DFT results

Within r2SCAN, an In atom (bonded to 5 O; to 6 O without the defect; 2.05 Å from the defect) at an O vacancy (charge +2; the missing O was bonded to 2 In and 2 Zn; nearest metals In at 2.0 Å, Zn at 2.2 Å, Zn at 2.3 Å, Ga at 3.4 Å and Ga at 3.8 Å) in amorphous InGaZnO4 of low density (5.24 g/cm³) (remark: such values missed their lab check, which had only other elements; a learned potential made the glass; includes a lasting rearrangement of the glass) is found to have a ¹¹⁵In C_Q of 313 MHz and a quadrupole asymmetry parameter η of 0.61.
Within HSE06 on r2SCAN geometries, an In atom (bonded to 5 O; to 6 O without the defect; 3.42 Å from the defect) at an O vacancy holding one H (charge +1; as H on metal; the missing O was bonded to 4 In; nearest metals In at 2.1 Å, In at 2.2 Å, In at 2.3 Å, In at 3.0 Å and Ga at 3.3 Å) in amorphous In-Ga oxide (In:Ga = 3:1) (remark: such values missed their lab check, which had only other elements; a learned potential made the glass) is found to have a ¹¹⁵In C_Q of 287 MHz.
Within LAK on r2SCAN geometries, an In atom (with a share of the trapped electrons; neighbours O at 2.19, 2.23, 2.27, 2.34 and 2.53 Å; nearest metal In at 2.77 Å; 3.47 Å from the defect) at interstitial H (charge -1; as a hydroxyl; nearest metals In at 2.5 Å, In at 2.6 Å, In at 2.8 Å, In at 2.8 Å and Zn at 3.4 Å) in non-crystalline In–Ga–Zn oxide with [In]:[Ga]:[Zn] = 10:1:1 (remark: such values missed their lab check, which had only other elements; a learned potential made the glass; it may ionize in a larger cell; metals trap two of the electrons, and in HSE06 such forms are almost never as stable as charge +1) is found to have a ¹¹⁵In C_Q of -182 MHz and a quadrupole asymmetry parameter η of 0.67.
Within LAK on r2SCAN geometries, an In atom (bonded to 5 O at 2.04 to 2.23 Å) in a-InZnO (In:Zn = 1:1) (defect-free, quenched sample 1) (remark: such values missed their lab check, which had only other elements; a learned potential made the glass) is found to have a ¹¹⁵In C_Q of -215 MHz.
Within r2SCAN with semicore states, an In atom (bonded to 5 O at 2.16 to 2.36 Å) in non-crystalline In–Ga–Zn oxide with [In]:[Ga]:[Zn] = 3:1:2 (defect-free, quenched sample 2) (remark: such values missed their lab check, which had only other elements; a learned potential made the glass) is found to have a ¹¹⁵In C_Q of 147 MHz.
Within r2SCAN, an In atom (bonded to 5 O; 2.97 Å from the defect) at an O vacancy (charge 0; the missing O was bonded to 1 In and 2 Ga; nearest metals Ga at 1.5 Å, In at 1.7 Å, Ga at 2.9 Å, In at 3.0 Å and Zn at 3.2 Å) in non-crystalline In–Ga–Zn oxide with [In]:[Ga]:[Zn] = 4:2:3 (remark: such values missed their lab check, which had only other elements; a learned potential made the glass) is found to have a ¹¹⁵In C_Q of -107 MHz and a quadrupole asymmetry parameter η of 0.43.
An In atom (bonded to 5 O; 3.58 Å from the defect) at interstitial H (charge -1; as a hydroxyl; nearest metals In at 2.5 Å, Zn at 2.5 Å, In at 2.9 Å, Zn at 3.0 Å and In at 3.2 Å) in non-crystalline In–Ga–Zn oxide with [In]:[Ga]:[Zn] = 2:2:1 was studied in r2SCAN (remark: such values missed their lab check, which had only other elements; a learned potential made the glass; metals trap two of the electrons, and in HSE06 such forms are almost never as stable as charge +1; includes a lasting rearrangement of the glass), where its ¹¹⁵In C_Q equals 205 MHz and its quadrupole asymmetry parameter η equals 0.78.
Within HSE06 on r2SCAN geometries, an In atom (bonded to 5 O; 2.60 Å from the defect) at interstitial H (charge -1; as H on metal; nearest metals In at 2.0 Å, In at 2.0 Å, In at 2.6 Å, In at 2.8 Å and In at 3.4 Å) in amorphous In2O3 (remark: such values missed their lab check, which had only other elements; a learned potential made the glass; usually not the lowest form at this charge) is found to have a ¹¹⁵In C_Q of 82 MHz.
Within HSE06 on r2SCAN geometries, an In atom (bonded to 5 O; to 6 O without the defect; 2.42 Å from the defect) at an O vacancy (charge +2; the missing O was bonded to 3 In and 1 Zn; nearest metals In at 2.2 Å, In at 2.2 Å, In at 2.4 Å, Zn at 2.9 Å and In at 3.6 Å) in non-crystalline In–Ga–Zn oxide with [In]:[Ga]:[Zn] = 2:1:1 (remark: such values missed their lab check, which had only other elements; a learned potential made the glass; includes a lasting rearrangement of the glass) is found to have a ¹¹⁵In C_Q of 340 MHz.
Within HSE06 on r2SCAN geometries, an In atom (bonded to 5 O; 3.86 Å from the defect) at an O vacancy holding one H (charge -1; as H on metal; the missing O was bonded to 1 Ga and 2 Zn; nearest metals Zn at 2.0 Å, Zn at 2.0 Å, Ga at 2.1 Å, In at 2.6 Å and Ga at 3.3 Å) in amorphous In-Ga-Zn oxide (In:Ga:Zn = 5:1:3) (remark: such values missed their lab check, which had only other elements; a learned potential made the glass; metals trap two of the electrons, and in HSE06 such forms are almost never as stable as charge +1) is found to have a ¹¹⁵In C_Q of -167 MHz.
An In atom (bonded to 5 O; 3.31 Å from the defect) at an O vacancy (charge +2; the missing O was bonded to 3 In and 1 Ga; nearest metals Ga at 2.1 Å, In at 2.4 Å, In at 2.6 Å, Ga at 3.2 Å and In at 3.3 Å) in a-InGaO (In:Ga = 2:1) was studied in r2SCAN (remark: such values missed their lab check, which had only other elements; a learned potential made the glass), where its ¹¹⁵In C_Q equals -296 MHz and its quadrupole asymmetry parameter η equals 0.03.
Within HSE06 on r2SCAN geometries, an In atom (bonded to 5 O; to 6 O without the defect; 2.38 Å from the defect) at an O vacancy (charge +2; the missing O was bonded to 2 In and 1 Ga; nearest metals Ga at 2.0 Å, Ga at 2.4 Å, In at 2.4 Å, In at 3.0 Å and Ga at 3.0 Å) in amorphous In-Ga-Zn oxide (In:Ga:Zn = 1:3:2) (remark: such values missed their lab check, which had only other elements; a learned potential made the glass; includes a lasting rearrangement of the glass) is found to have a ¹¹⁵In C_Q of -140 MHz.